DFT results

Calculations on BiAlO₄ in I4₁md with r2SCAN meta-GGA yield a ρ_calc of 7.39 g/cm3, an energy relative to the most stable decomposition products of 97 meV atom⁻¹ and an atomisation energy per atom of 4.72 eV per atom.
Calculations on SnBrF in Pnma with r2SCAN+rVV10 yield a ρ_calc of 4.49 g/cm3, an energy relative to the most stable decomposition products of 35 meV atom⁻¹ and an atomisation energy per atom of 3.56 eV per atom.
With r2SCAN meta-GGA, we obtain for Zr₆CoBi₂ in P-62m a ρ_calc of 8.57 g/cm3, an energy relative to the most stable decomposition products of -42 meV atom⁻¹, an atomisation energy per atom of 5.22 eV per atom and a density of states at the Fermi energy of 0.66 per eV per atom.
With r2SCAN meta-GGA, we obtain for Pd₃Tl₂Bi in P6/mmm a ρ_calc of 11.79 g/cm3, an energy relative to the most stable decomposition products of 78 meV atom⁻¹, an atomisation energy per atom of 3.30 eV per atom and a density of states at the Fermi energy of 0.60 per eV per atom.
Calculations on bismuth(III) arsenate in I4₁/a with r2SCAN meta-GGA yield a ρ_calc of 7.61 g/cm3, an energy relative to the most stable decomposition products of -136 meV atom⁻¹ and an atomisation energy per atom of 4.18 eV per atom. In the lab, it shows a density of 7.64 g/cm³ (tetrarooseveltite, scheelite type, from X-ray cell).
With DFT (PBEsol), we obtain for CaMgPd in P4/nmm a ρ_calc of 4.25 g/cm3 and a density of states at the Fermi energy of 0.43 per eV per atom.
Calculations on beryllium phosphorus nitride in R-3 with r2SCAN meta-GGA yield a ρ_calc of 3.25 g/cm3, an energy relative to the most stable decomposition products of -111 meV atom⁻¹ and an atomisation energy per atom of 5.10 eV per atom.
Calculations on double perovskite Sr₂AlSbO₆ with r2SCAN meta-GGA yield a ρ_calc of 5.94 g/cm3, an energy relative to the most stable decomposition products of -28 meV atom⁻¹ and an atomisation energy per atom of 5.46 eV per atom.
With r2SCAN meta-GGA, we obtain for Zr₂MoTc₃ in P6₃/mmc a ρ_calc of 9.13 g/cm3, an energy relative to the most stable decomposition products of 32 meV atom⁻¹, an atomisation energy per atom of 6.25 eV per atom and a density of states at the Fermi energy of 1.08 per eV per atom.
With r2SCAN meta-GGA, we obtain for KNb₄O₆ in P4/mmm a ρ_calc of 5.93 g/cm3, an energy relative to the most stable decomposition products of -12 meV atom⁻¹, an atomisation energy per atom of 6.45 eV per atom and a density of states at the Fermi energy of 0.26 per eV per atom.
Calculations on Sr₂GaSbO₆ in I4/m with r2SCAN meta-GGA yield a ρ_calc of 6.30 g/cm3, an energy relative to the most stable decomposition products of -13 meV atom⁻¹ and an atomisation energy per atom of 5.07 eV per atom. Experimentally, it has a density of 6.22 g/cm³ (tetragonal).
Calculations on AgBa₂PF₂ in P6₃/mmc with r2SCAN meta-GGA yield a ρ_calc of 5.41 g/cm3, an energy relative to the most stable decomposition products of 31 meV atom⁻¹ and an atomisation energy per atom of 4.52 eV per atom.